DFT results

* Be₈Cd₇ZnSn₁₆P₃₂ (P4̄): r²SCANh magnetic moment per atom 0.00 Bohr magnetons per atom
* Al2Ti7O15 (C2/m): r²SCAN (remark: the magnetic order is undecided) magnetic moment per atom 0.13 Bohr magnetons per atom
* Mg₂Nb₂O₇ (P2₁/c): r²SCAN magnetic moment per atom 0.00 Bohr magnetons per atom
* TmAgSi (P6̄2m): r²SCAN (remark: 4f moments left out) magnetic moment per atom 0.00 Bohr magnetons per atom
* ordered Hf₀.₂₅Ti₀.₇₅O₂ (P1̄): r²SCAN magnetic moment per atom 0.00 Bohr magnetons per atom
* Cu₁₆Zn₈Sn₇MoS₃₂ (Cm): r²SCANh (remark: the magnetic order is undecided) magnetic moment per atom 0.03 Bohr magnetons per atom
* wolframite-type ScTaO₄: HSE06+D3 magnetic moment per atom 0.00 Bohr magnetons per atom
* TmPtCuSi₂ (I4̄m2): r²SCAN (remark: 4f moments left out) magnetic moment per atom 0.00 Bohr magnetons per atom
* Sn₂Nb₂O₇ (Cmc2₁): HSE magnetic moment per atom 0.00 Bohr magnetons per atom
* Hg7Cd8RuTe8S8 (P1): r²SCAN+rVV10 magnetic moment per atom 0.00 Bohr magnetons per atom
* Mn₁₆O₃₁F (Fmm2): r²SCAN+U (remark: the magnetic order is undecided) magnetic moment per atom 0.01 Bohr magnetons per atom
* Sc3MgCo2 (P4/mmm): r²SCAN magnetic moment per atom 0.18 Bohr magnetons per atom
* Ba₄Ir₃O₁₀ (Cmce): r²SCAN (remark: the magnetic order is undecided) magnetic moment per atom 0.06 Bohr magnetons per atom
* MgZn₂P₂ (P3̄m1): r²SCAN+rVV10 magnetic moment per atom 0.00 Bohr magnetons per atom
* CuTiO₃ (P2₁/c): r²SCAN (remark: the magnetic order is undecided) magnetic moment per atom 0.20 Bohr magnetons per atom
* YTa₃N₆ (P2₁/m): LDA magnetic moment per atom 0.00 Bohr magnetons per atom
* Hg₂As₃Br (C2/c): r²SCAN+rVV10 magnetic moment per atom 0.00 Bohr magnetons per atom
* Hf₄BN₃ (Pm3̄m): GGA-PBEsol magnetic moment per atom 0.00 Bohr magnetons per atom
* Cs₂CoO₃ (Cmcm): r²SCAN+U magnetic moment per atom 0.00 Bohr magnetons per atom
* ZrMoO₄ (I4₁/amd): r²SCAN+U magnetic moment per atom 0.33 Bohr magnetons per atom
* TlAsO2 (Pbcm): r²SCAN+rVV10 magnetic moment per atom 0.00 Bohr magnetons per atom
* BiFeSb14Te24 (Cm): r²SCAN+rVV10 magnetic moment per atom 0.00 Bohr magnetons per atom
* TiHCl (R3̄m): r²SCAN magnetic moment per atom 0.00 Bohr magnetons per atom
* Cu₂ZnGeTe₃S (Cm): r²SCAN+rVV10 magnetic moment per atom 0.00 Bohr magnetons per atom
* ScInTe₃ (P3m1): r²SCAN+rVV10 magnetic moment per atom 0.00 Bohr magnetons per atom
* La₂Hf₃O₉ (C2/m): r²SCAN+rVV10 magnetic moment per atom 0.00 Bohr magnetons per atom
* V5Ga2B2C (R-3m): r²SCAN magnetic moment per atom 0.00 Bohr magnetons per atom
* Ba₃SrTa₂O₉ (P6₃/mmc): r²SCAN magnetic moment per atom 0.00 Bohr magnetons per atom
* Gd₇BiNb₈O₃₂ (C2): r²SCAN (remark: the magnetic order is undecided) magnetic moment per atom 0.15 Bohr magnetons per atom
* BaIn₂P₂ (P6₃/mmc): r²SCAN magnetic moment per atom 0.00 Bohr magnetons per atom
* LiNdO₂ (P2₁/c): HSE (remark: 4f moments left out) magnetic moment per atom 0.00 Bohr magnetons per atom
* hexagonal Mn₅Si₃ (P6₃/mcm): r²SCAN+rVV10 magnetic moment per atom 1.74 Bohr magnetons per atom